HSE06 on r2SCAN geometries run on amorphous InGaZnO_x (In/Ga/Zn molar ratio 1/1/2), O atom (of those within 4 Å) whose 1s level changes most at an O vacancy holding two H (charge 0) (remark: such values missed their lab check; a learned potential made the glass; some sites include a lasting rearrangement of the glass) finished: mean abs(C_Q) of ¹⁷O over 5 sites = 3.23 MHz, lowest absolute value of C_Q(¹⁷O) across 5 sites = 1.79 MHz, largest absolute ¹⁷O NQCC (C_Q) of 5 oxygen sites = 5.46 MHz, site-to-site variation in the absolute ¹⁷O quadrupole coupling constant C_Q (1σ, 5 sites) = 1.66 MHz
HSE06 on r2SCAN geometries run on amorphous InGaZnO₄ quenched at 3 K/ps, O atom (of those within 4 Å) whose 1s level changes most at interstitial H (charge -1) (remark: such values missed their lab check; a learned potential made the glass; most sites include a lasting rearrangement of the glass; most sites probably have a lower form) finished: ¹⁷O NMR quadrupolar coupling magnitude abs(C_Q), averaged over the 4 sites with 1 O–In and 2 O–Ga bonds each = 5.26 MHz, size of the quadrupole coupling C_Q of ¹⁷O (mean over the 3 sites where it's bonded to 1 In, 1 Ga and 1 Zn) = 4.81 MHz, size of the quadrupole coupling C_Q of ¹⁷O (mean over the 3 sites where it's bonded to 1 In, 1 Ga and 2 Zn) = 3.19 MHz
DFT (r2SCAN) run on amorphous In-Ga-Zn oxide (In:Ga:Zn = 3:1:2), O atom (of those within 4 Å) whose 1s level changes most at an O vacancy (charge +2) (remark: such values missed their lab check; a learned potential made the glass; some sites include a lasting rearrangement of the glass) finished: size of the quadrupole coupling C_Q of ¹⁷O (mean over the 3 sites where it's bonded to 3 In) = 5.17 MHz, size of the quadrupole coupling C_Q of ¹⁷O (mean over the 3 sites where it's bonded to 1 In, 1 Ga and 1 Zn) = 3.60 MHz
LAK on r2SCAN geometries run on amorphous In-Zn oxide (In:Zn = 1:3), hydroxyl's O at interstitial H (charge +1) (remark: such values missed their lab check; a learned potential made the glass; some sites include a lasting rearrangement of the glass) finished: mean abs(C_Q) of ¹⁷O over 15 sites = 5.02 MHz, lowest absolute value of C_Q(¹⁷O) across 15 sites = 3.51 MHz, largest absolute ¹⁷O NQCC (C_Q) of 15 oxygen sites = 6.59 MHz, site-to-site variation in the absolute ¹⁷O quadrupole coupling constant C_Q (1σ, 15 sites) = 0.99 MHz, ¹⁷O NMR quadrupolar coupling magnitude abs(C_Q), averaged over the 3 sites with 1 O–In and 2 O–Zn bonds each = 5.66 MHz, size of the quadrupole coupling C_Q of ¹⁷O (mean over the 9 sites where it's bonded to 3 Zn) = 5.00 MHz
DFT (r2SCAN) run on amorphous In-Ga-Zn oxide (In:Ga:Zn = 1:3:6), hydroxyl's O at interstitial H (charge -1; with two electrons trapped on metals) (remark: such values missed their lab check; a learned potential made the glass; some sites may ionize in a larger cell; some sites include a lasting rearrangement of the glass; most sites are probably less stable than at charge +1) finished: mean abs(C_Q) of ¹⁷O over 16 sites = 5.43 MHz, lowest absolute value of C_Q(¹⁷O) across 16 sites = 3.92 MHz, largest absolute ¹⁷O NQCC (C_Q) of 16 oxygen sites = 7.43 MHz, site-to-site variation in the absolute ¹⁷O quadrupole coupling constant C_Q (1σ, 16 sites) = 0.99 MHz, ¹⁷O NMR quadrupolar coupling magnitude abs(C_Q), averaged over the 6 sites with 1 O–Ga and 2 O–Zn bonds each = 4.98 MHz, size of the quadrupole coupling C_Q of ¹⁷O (mean over the 3 sites where it's bonded to 2 Zn) = 5.57 MHz
HSE06 on r2SCAN geometries run on amorphous InGaZnO_x (In/Ga/Zn molar ratio 5/1/3), O atom (of those within 4 Å) whose 1s level changes most at an O vacancy (charge 0) (remark: such values missed their lab check; a learned potential made the glass; some sites may ionize in a larger cell; some sites aren't minima in HSE06) finished: mean abs(C_Q) of ¹⁷O over 15 sites = 4.13 MHz, lowest absolute value of C_Q(¹⁷O) across 15 sites = 1.91 MHz, largest absolute ¹⁷O NQCC (C_Q) of 15 oxygen sites = 6.55 MHz, site-to-site variation in the absolute ¹⁷O quadrupole coupling constant C_Q (1σ, 15 sites) = 1.24 MHz
HSE06 on r2SCAN geometries run on amorphous InGaZnO_x (In/Ga/Zn molar ratio 1/4/1), O atom (of those within 4 Å) whose 1s level changes most at an O vacancy (charge 0) (remark: such values missed their lab check; a learned potential made the glass; some sites include a lasting rearrangement of the glass) finished: mean abs(C_Q) of ¹⁷O over 8 sites = 5.05 MHz, lowest absolute value of C_Q(¹⁷O) across 8 sites = 2.77 MHz, largest absolute ¹⁷O NQCC (C_Q) of 8 oxygen sites = 7.29 MHz, site-to-site variation in the absolute ¹⁷O quadrupole coupling constant C_Q (1σ, 8 sites) = 1.43 MHz
HSE06 on r2SCAN geometries run on amorphous InGaZnO_x (In/Ga/Zn molar ratio 1/3/2), O atom (of those within 4 Å) whose 1s level changes most at interstitial H (charge -1) (remark: such values missed their lab check; a learned potential made the glass; some sites aren't minima in HSE06; some sites include a lasting rearrangement of the glass; most sites probably have a lower form) finished: size of the quadrupole coupling C_Q of ¹⁷O (mean over the 3 sites where it's bonded to 1 In, 1 Ga and 2 Zn) = 3.03 MHz
DFT (r2SCAN) run on a-InGaO (In:Ga = 3:1), O atom (of those within 4 Å) whose 1s level changes most at an O vacancy (charge 0) (remark: such values missed their lab check; a learned potential made the glass; some sites may ionize in a larger cell; some sites aren't minima in HSE06; some sites include a lasting rearrangement of the glass) finished: mean abs(C_Q) of ¹⁷O over 14 sites = 4.40 MHz, lowest absolute value of C_Q(¹⁷O) across 14 sites = 1.43 MHz, largest absolute ¹⁷O NQCC (C_Q) of 14 oxygen sites = 6.86 MHz, site-to-site variation in the absolute ¹⁷O quadrupole coupling constant C_Q (1σ, 14 sites) = 1.55 MHz, ¹⁷O NMR quadrupolar coupling magnitude abs(C_Q), averaged over the 5 sites with 2 O–In and 1 O–Ga bonds each = 5.14 MHz, size of the quadrupole coupling C_Q of ¹⁷O (mean over the 4 sites where it's bonded to 3 In) = 4.64 MHz
DFT (r2SCAN) run on amorphous InGaZnO_x (In/Ga/Zn molar ratio 1/1/4), O atom (of those within 4 Å) whose 1s level changes most at an O vacancy holding two H (charge 0) (remark: such values missed their lab check; a learned potential made the glass; some sites include a lasting rearrangement of the glass) finished: mean abs(C_Q) of ¹⁷O over 4 sites = 2.39 MHz, lowest absolute value of C_Q(¹⁷O) across 4 sites = 1.99 MHz, largest absolute ¹⁷O NQCC (C_Q) of 4 oxygen sites = 3.15 MHz, site-to-site variation in the absolute ¹⁷O quadrupole coupling constant C_Q (1σ, 4 sites) = 0.52 MHz
LAK on r2SCAN geometries run on a-InGaO (In:Ga = 1:1), hydroxyl's O at an O vacancy holding two H (charge +2) (remark: such values missed their lab check; a learned potential made the glass; some sites aren't minima in HSE06) finished: mean abs(C_Q) of ¹⁷O over 4 sites = 6.06 MHz, lowest absolute value of C_Q(¹⁷O) across 4 sites = 5.42 MHz, largest absolute ¹⁷O NQCC (C_Q) of 4 oxygen sites = 7.56 MHz, site-to-site variation in the absolute ¹⁷O quadrupole coupling constant C_Q (1σ, 4 sites) = 1.01 MHz
DFT (r2SCAN) run on a-GaZnO (Ga:Zn = 1:5), O atom (of those within 4 Å) whose 1s level changes most at an O vacancy (charge +2) (remark: such values missed their lab check; a learned potential made the glass; some sites include a lasting rearrangement of the glass) finished: mean abs(C_Q) of ¹⁷O over 8 sites = 3.26 MHz, lowest absolute value of C_Q(¹⁷O) across 8 sites = 1.63 MHz, largest absolute ¹⁷O NQCC (C_Q) of 8 oxygen sites = 5.10 MHz, site-to-site variation in the absolute ¹⁷O quadrupole coupling constant C_Q (1σ, 8 sites) = 1.29 MHz